Simulation summary

Calculations on the Ni2Fe3Mn (110) surface [P4mm] (t_film = 6.0 Å) with HSE12s (remark: doubtful: it includes the strain energy of another functional's geometry) yield a γ_surf of 1.6 J/m^2.